Computed values

Within r²SCAN+SOC, Si on the As site (Si_{As}) in tetragonal BaTaRuAs2 in No. 119 (substitution level 1/10) (remark: doubtful: it includes the strain energy of another functional's geometry) is found to have a substitution energy of 0.82 eV.
Al substituting for Si (site 10 of 10) in SnSi10C in Pm (1 in 40) was studied in LDA (remark: doubtful: it includes the strain energy of another functional's geometry), where its substitution energy equals 0.87 eV.
Cd on the In site (Cd_{In}) in L12 Ni3In (substitution level 1/8) was studied in PBEsol, where its substitution energy equals 0.87 eV.
Within PBEsol, Ti on the In site (Ti_{In}) in orthorhombic In2Ga2P3As in No. 38 (substitution level 1/8) is found to have a substitution energy of 0.07 eV.
Within HSE06, Cd on the Cu site (Cd_{Cu}) in stannite Cu2HgGeS4 in No. 121 (substitution level 1/8) (remark: doubtful: it includes the strain energy of another functional's geometry) is found to have a substitution energy of 0.77 eV.
Within SevenNet-0+D3(BJ) (machine-learned potential), Y substituting for Ba (12-fold site) in Ba3SrNb2O9 in P-3m1 (1 in 9) is found to have a substitution energy of -0.01 eV.
Within HSE06, Al on the Ga site (Al_{Ga}) in monoclinic La2Ni3Ga2 in No. 11 (substitution level 1/8) (remark: doubtful: it includes the strain energy of another functional's geometry) is found to have a substitution energy of 0.01 eV.
Te on the Sb site (Te_{Sb}) in rhombohedral Al2AsSb in No. 166 (substitution level 1/13) was studied in r2SCAN (remark: doubtful), where its substitution energy equals -0.57 eV.
Within r2SCAN, Ge on the N site (Ge_{N}) (site 2 of 2) in orthorhombic magnesium silicon nitride in No. 33 (substitution level 1/16) is found to have a substitution energy of 7.06 eV.
Within AM05, Pt on the Rh site (Pt_{Rh}) in hexagonal Hf3Rh2In3 in No. 189 (substitution level 1/6) (remark: doubtful: it includes the strain energy of another functional's geometry) is found to have a substitution energy of -0.39 eV.
Ni on the Al site (Ni_{Al}) in cubic Ta3Al2C in No. 213 (substitution level 1/16) was studied in r2SCAN (remark: doubtful), where its substitution energy equals -0.49 eV.
Pb on the Al site (Pb_{Al}) (4-fold site) in tetragonal CaAgAl6 in No. 123 (substitution level 1/24) was studied in PBEsol, where its substitution energy equals 0.88 eV.
Pb on the Al site (Pb_{Al}) (11-fold site) in tetragonal MgPtAl5 in No. 123 (substitution level 1/20) was studied in PBEsol, where its substitution energy equals 1.24 eV.
Te on the As site (Te_{As}) (site 4 of 4) in triclinic BiAs2S4 in No. 1 (substitution level 1/8) was studied in HSE06 (remark: doubtful: it includes the strain energy of another functional's geometry), where its substitution energy equals 0.79 eV.
Within rVV10, S substituting for Te (3-fold site) in GeBi2Te4 in R-3m (1 in 16) is found to have a substitution energy of -0.25 eV.
Within r2SCAN, P substituting for C in C in Fd-3m (1 in 32) (remark: doubtful) is found to have a substitution energy of 6.24 eV.